Simulation summary

With r2SCAN, we obtain for a neutral S vacancy (V_S) (site 2 of 4) in a sheet of Hf4ZrS8Te2 (supercell of 30 atoms) a theoretical ε(lowest unoccupied) − ε(highest occupied) of 0.188 eV.

Calculations on P at the Pb position (P_Pb) (site 1 of 2) in Pb3O4 (Pbam, no. 55) (1-in-12 replacement) with optB88-vdW yield a theoretical ε(lowest unoccupied) − ε(highest occupied) of 0.000 eV.

With HISS+SOC, we obtain for Sc substituting for Ta in TaTe4 (C2/c) (1 in 6) a theoretical ε(lowest unoccupied) − ε(highest occupied) of 0.000 eV.

Calculations on Ga substituting for Si in Lu2GeSiO7 (Cm) (1 in 4) with MN15 yield a theoretical ε(lowest unoccupied) − ε(highest occupied) of 4.319 eV, a total spin magnetic moment of the cell of 1 μB and a max. atomic spin moment m_s of 0.691 μB.

With HSE06, we obtain for neutral interstitial Li (Li_i) in monazite-type CaSeO4 (supercell of 24 atoms) a theoretical ε(lowest unoccupied) − ε(highest occupied) of 2.410 eV, a total spin magnetic moment of the cell of 1 μB and a max. atomic spin moment m_s of 0.316 μB.

Calculations on Ir at the Se position (Ir_Se) (site 2 of 2) in 2H epsilon-GaSe (25% Ir-doped) with r2SCAN+SOC yield a theoretical ε(lowest unoccupied) − ε(highest occupied) of 0.000 eV.

With PBEsol, we obtain for O at the P position (O_P) (next to 1 Ga and 3 In) in In5GaP6 (P2, no. 3) (1-in-12 replacement) a theoretical ε(lowest unoccupied) − ε(highest occupied) of 0.000 eV.

Calculations on Zn at the Cu position (Zn_Cu) in TlCuS (P4/nmm, no. 129) (1-in-8 replacement) with MVS yield a theoretical ε(lowest unoccupied) − ε(highest occupied) of 0.000 eV.

Calculations on In5AlAs6 (Pm, no. 6) with SCAN+rVV10 yield a theoretical ε(lowest unoccupied) − ε(highest occupied) of 0.197 eV.

With HSE06, we obtain for Tl2PdCl3Br (Amm2, no. 38) a theoretical ε(lowest unoccupied) − ε(highest occupied) of 2.255 eV.

With HISS, we obtain for Cu substituting for Nb in GdNbO4 (C2/c) (1 in 4) a theoretical ε(lowest unoccupied) − ε(highest occupied) of 2.332 eV, a total spin magnetic moment of the cell of 26 μB and a max. atomic spin moment m_s of 6.937 μB.

With r2SCAN, we obtain for Au at the Zn position (Au_Zn) (site 2 of 5) in MgZn5Te6 (P3m1, no. 156) (1-in-15 replacement) a theoretical ε(lowest unoccupied) − ε(highest occupied) of 0.000 eV.

With GFN1-xTB (tight binding), we obtain for Ge2Si7C (Imm2, no. 44) a theoretical ε(lowest unoccupied) − ε(highest occupied) of 0.000 eV.

Calculations on Sb at the Te position (Sb_Te) (site 1 of 2) in W2SSeTe2 (P3m1, no. 156) (25% Sb-doped) with ωB97X yield a theoretical ε(lowest unoccupied) − ε(highest occupied) of 0.000 eV.

Calculations on Mn substituting for Ga (next to 4 N) in Ga3N2As (P63mc) (1 in 24) with PBEsol (remark: doubtful: the moment doesn't fit the electron count, so bands are partly filled on this k-mesh) yield a theoretical ε(lowest unoccupied) − ε(highest occupied) of 0.000 eV.

With LDA, we obtain for Ga4Al6P5Sb5 (Cm) a theoretical ε(lowest unoccupied) − ε(highest occupied) of 0.000 eV.

With PBE0, we obtain for a neutral Ag vacancy (site 2 of 2) in AgH2SO5 (P-1) (36-atom cell) a theoretical ε(lowest unoccupied) − ε(highest occupied) of 2.012 eV, a total spin magnetic moment of the cell of 1 μB and a max. atomic spin moment m_s of 0.528 μB.

With PBEsol, we obtain for a neutral Ge-on-Te antisite (Ge_Te) (site 4 of 4) in Ge7SSe2Te4 (Cm, no. 8) (supercell of 42 atoms) (remark: doubtful) a theoretical ε(lowest unoccupied) − ε(highest occupied) of 0.000 eV.

With HSE06, we obtain for a neutral Ge vacancy (V_Ge) (site 4 of 10) in SnGe10Si (Cm, no. 8) (supercell of 36 atoms) a theoretical ε(lowest unoccupied) − ε(highest occupied) of 0.000 eV.

With PBEsol, we obtain for MgTaRuIr (F-43m) a theoretical ε(lowest unoccupied) − ε(highest occupied) of 0.000 eV.

With rVV10, we obtain for a neutral In-on-Se antisite (In_Se) (site 1 of 3) in ordered InSe0.75S0.25 (R3m, no. 160) (supercell of 32 atoms) a theoretical ε(lowest unoccupied) − ε(highest occupied) of 0.000 eV.

Calculations on B substituting for Te (site 3 of 3) in alpha-As2Te3 (C2/m) (1 in 18) with rVV10 yield a theoretical ε(lowest unoccupied) − ε(highest occupied) of 0.000 eV.

Calculations on Sb at the Mg position (Sb_Mg) (site 3 of 3) in ordered MgS0.25Te0.75 (Pmn21, no. 31) (1-in-16 replacement) with LDA yield a theoretical ε(lowest unoccupied) − ε(highest occupied) of 0.272 eV.

With HSE06, we obtain for Te substituting for Se in perovskite CuSeO3 (Pnma) (12.5% Te) a theoretical ε(lowest unoccupied) − ε(highest occupied) of 2.961 eV, a total spin magnetic moment of the cell of 8 μB and a max. atomic spin moment m_s of 0.749 μB.